Computed values

compound	symmetry	case	functional	remark	result
clean Si(111)-2×2 with adatoms	-	band of the antisymmetric Si-H stretch of SiH3 bonded to Si (one mode per cell) at the reacting site after the step Si2H6(g) → Si2H5* + H* (at an adatom and the nearest rest atom (bare Si and bare Si)), 1.5 nm² cell	rev-vdW-DF2	the product may have lower forms	harmonic wavenumber 2143 cm-1
α-cristobalite SiO2(101) slab bearing 4.9 NH2 per square nanometer of surface	-	band of the antisymmetric C-H stretch of CH3 bonded to Si (6 modes per cell) at the reacting site after the step N-H* + SiMe3(NMe2) → N-SiMe3* + HNMe2, 1.6 nm² cell	GGA-PBEsol	such values missed their lab check in r2SCAN+rVV10; one of several forms of this termination; the product may have lower forms	harmonic wavenumber (intensity-weighted mean) 3035 cm-1
HfSiO4	I4_1/amd, No. 141	P dopant on a Si site complexed with a N dopant on an O site (PSi–NO), charge -2, Cs symmetry, local vibrational mode: the 2nd highest of 3, in a phonon gap	HSE06 at r²SCAN's lattice	its lab check passed, but had no case like this	harmonic wavenumber 800 cm-1
monoclinic HfO2	-	Cu at an interstitial site complexed with a Si dopant on a Hf site (Cu_i–Si_Hf), charge -1, C1 symmetry, local vibrational mode: the 2nd highest of 2, mainly a stretch of O-Si	PBEsol at r²SCAN's lattice	its lab check passed, but had no case like this; may lie within the host's longitudinal optical band	harmonic wavenumber 803 cm-1
β-Si3N4(0001) functionalized with NH2 at 6.0/nm² and NH at 6.0/nm²	-	band of the bend of NH bonded to two Si (mixed with the antisymmetric Si-N stretch of NH bonded to two Si; the higher in wavenumber of 2 such; one mode per cell) at the reacting site after the step N-H* + MoCl5 → N-MoCl4* + HCl, 1.5 nm² cell	rev-vdW-DF2	such values missed their lab check in r2SCAN+rVV10; the product may have lower forms	harmonic wavenumber 1147 cm-1
4H-SiC	P63mc	C on Si's site next to a vacancy of Si, 4H polytype, charge -1, Cs symmetry, local vibrational mode: the 3rd highest of 3, mostly of atoms other than the defect's C, in a phonon gap	r²SCAN	its lab check passed, but had no case like this; the ground state's spin is unsure	harmonic wavenumber 646 cm-1; harmonic wavenumber (¹³C in place of ¹²C at the defect's C) 646 cm-1
monoclinic ZrO2	-	H at an interstitial site complexed with a C dopant on an O site (H_i–C_O), charge +3, at a 3-fold site of O, C1 symmetry, local vibrational mode: the highest of 5, mainly a stretch of C-H	PBEsol at r²SCAN's lattice	-	harmonic wavenumber 2972 cm-1
germanium (100)-(2×1) surface with one OH group and one hydrogen atom per dimer and the groups lined up on one side of the row	-	band of the bend of OH bonded to Ge (3 modes per cell) at the reacting site before the step O-H* + Hf(NEtMe)4 → O-Hf(NEtMe)3* + HNEtMe, 1.3 nm² cell	GGA-PBEsol	-	harmonic wavenumber (intensity-weighted mean) 911 cm-1
α-Al2O3	R-3c, No. 167	H at an interstitial site complexed with H at an interstitial site (H_i–H_i), charge 0, Ci symmetry, local vibrational mode: the highest of 5, mainly a stretch of H-H	RPBE at r²SCAN's lattice	-	harmonic wavenumber 4627 cm-1